Simulation summary

With WC, we obtain for neutral antisite In on the Ga sublattice (In$_{Ga}$) (site 2 of 3) in InGa$_3$Al$_2$N$_6$ (P3m1) (36-atom cell, from the pure elements) (remark: doubtful: it includes the strain energy of another functional's geometry) a ΔE$_f$ of 1.40 eV.
Calculations on the (110) face of CoPtNi (I4mm) (3.7 Å film) with r2SCAN yield a work function of 5.12 eV.
With PET-OMat-S (machine-learned potential), we obtain for the (11$\bar{2}$0) face of ordered Cd$_{0.5}$Hg$_{0.5}$S$_{0.5}$Se$_{0.5}$ (R3m) (4.2 Å film) an E$_{surf}$ of 0.16 J m-2.
Calculations on the (010) face of ordered In$_{0.5}$Al$_{0.5}$GaS$_3$ (Cm) (5.5 Å film) with HSE06@PBE yield a theoretical direct gap E$_g$,dir of 2.735 eV.
With LDA, we obtain for a slab cut parallel to the (110) plane of TlI (about 15 Å thick, with K for the outermost Tl) an ionization potential (IP) of 4.95 eV.
Calculations on the (11$\bar{2}$0) face of ordered Cd$_{0.2}$Zn$_{0.8}$S (R3m) (3.8 Å film) with PBE yield an electron affinity χ of 2.86 eV.
With PBE, we obtain for Ti2N2S (Cmc21) a density of 2.793 g/cm3, a mean NN distance of 1.985 Å, a unit-cell edge length a of 11.48 Å, a cell parameter along the b axis of 5.996 Å, a lattice parameter c of 5.385 Å and a mean S–neighbor distance (2 nearest neighbors) of 2.293 Å.
Calculations on a substitutional Ag impurity at the Zn site (Ag$_{Zn}$) (site 5 of 5) in ordered Mg$_{0.375}$Zn$_{0.625}$O (P3m1) (1 in 15) with PBEsol yield a unit-cell edge length a of 3.270 Å, a lattice parameter c of 20.72 Å, an average distance from the impurity site to the 4 nearest atoms of 2.213 Å and a relative change in volume per atom of 1.108 %.
Calculations on ordered In$_{0.5}$Al$_{0.5}$N (P3m1) with PET-MAD-S 1.6 (machine-learned potential) yield an average volume per atom of 12.9 Å³/atom.
Calculations on the (11$\bar{2}$0) face of InAlAsBi (R3m) (6.7 Å film) with r2SCAN yield a mean NN distance of 2.567 Å, a z$_{max}$ − z$_{min}$ of the slab's atomic positions of 5.090 Å and a minimum nearest-neighbour distance of 2.413 Å.
Calculations on Si$_2$GeC (P$\bar{4}$m2) with PBEsol yield a density of 3.897 g/cm3, a mean NN distance of 2.063 Å, a mean Ge–neighbor distance (4 nearest neighbors) of 2.325 Å and a mean C–neighbor distance (4 nearest neighbors) of 1.976 Å.
Calculations on a 2D slab of PtZnO$_2$ (P4/nmm) (3 layers) with rev-vdW-DF2 yield a mean NN distance of 2.060 Å, a thickness t measured between outermost atomic centres of 16.17 Å and an average spacing between adjacent layers of 6.219 Å.
Calculations on the (010) face of LiC (Immm) (16.9 Å film) with PBEsol yield a theoretical electronic band gap of 2.63 eV.
Calculations on TaPbSe$_2$ (P$\bar{6}$m2) with SevenNet-0 (machine-learned potential) yield a ΔH$_f$ of -0.66 eV/atom.
Calculations on a sheet of Pb2SeS with LAK yield a theoretical electronic band gap of 2.11 eV.
Calculations on a substitutional In impurity at the Ge site (In$_{Ge}$) in ordered Ge$_{1.5}$Si$_{1.5}$N$_4$ (P$\bar{6}$) (1 in 6) with r2SCAN+D3(BJ) yield a theoretical largest energy gap near the Fermi level of 3.250 eV and a theoretical gap between the highest occupied and lowest unoccupied levels of 0.000 eV.
With PBEsol, we obtain for ordered Ge$_{0.5}$Sn$_{0.5}$O$_2$ (Pmmm) a ΔH$_f$ of -1.70 eV/atom.
Calculations on the (010) surface of Na2ZnSnO4 (C2/m) (6.3 Å film) with PBEsol yield an electron affinity χ of 3.78 eV.
With PBE+D3(BJ), we obtain for a 2D slab of CuGaI$_4$ (C2/m) (3 layers) a cleaving energy of 0.27 J m-2.
Calculations on the (11$\bar{2}$0) face of Co$_2$Pd (P$\bar{3}$m1) (3.9 Å film) with PBE yield a work function of 4.53 eV.
Calculations on TeMoO$_6$ (P4/mmm) with r2SCAN (remark: doubtful: it includes the strain energy of another functional's geometry) yield a ΔH$_f$ of -1.46 eV/atom.
With LDA, we obtain for Zn substituting for In in InGaPAs (Pmm2) (1 in 8) a theoretical gap between the highest occupied and lowest unoccupied levels of 0.000 eV.
Calculations on a substitutional O impurity at the N site (O$_{N}$) (site 2 of 4) in ordered MgGe$_{0.5}$Si$_{0.5}$N$_2$ (Pc) (1 in 16) with LDA yield a theoretical largest energy gap near the Fermi level of 2.617 eV and a theoretical gap between the highest occupied and lowest unoccupied levels of 0.000 eV.
With PBE, we obtain for ordered Ge$_{0.9375}$Si$_{0.0625}$ (Pm) a unit-cell edge length a of 7.022 Å, a cell parameter along the b axis of 4.059 Å, a lattice parameter c of 13.31 Å and an interaxial angle β in the conventional cell of 90.01 °.
Calculations on InF$_3$ (R$\bar{3}$c) with PBE yield a unit-cell edge length a of 5.540 Å and a lattice parameter c of 14.63 Å. Experiment gives InF3 (R-3c) a = 5.419, c = 14.43 Å (VF3 type).
With PBEsol, we obtain for the (010) face of Cd$_2$HgSTe$_2$ (Imm2) (4.5 Å film) an ionization potential (IP) of 5.20 eV.
With BLYP, we obtain for VTiO$_4$ (Cmmm) an average volume per atom of 10.7 Å³/atom.
With PBEsol, we obtain for ordered HgTe$_{0.5}$Se$_{0.5}$ (P$\bar{4}$m2) an average volume per atom of 31.8 Å³/atom.
Calculations on a substitutional Fe impurity at the Ga site (Fe$_{Ga}$) in ordered In$_{0.5}$Ga$_{0.25}$Al$_{0.25}$N (P2$_1$) (1 in 4) with PBE (remark: doubtful: it includes the strain energy of another functional's geometry) yield a substitution energy E$_{sub}$ of 1.58 eV.
Calculations on Ga2AsSb (R3m) with PBEsol yield a unit-cell edge length a of 4.167 Å and a lattice parameter c of 40.83 Å.
With PBE+D3(BJ), we obtain for AlBiO$_3$ (R$\bar{3}$) (remark: doubtful: it includes the strain energy of another functional's geometry) a ΔH$_f$ of -2.06 eV/atom.
Calculations on the (11$\bar{2}$0) face of GdEuO$_2$ (R3m) (3.8 Å film) with PBE yield a work function of 2.71 eV.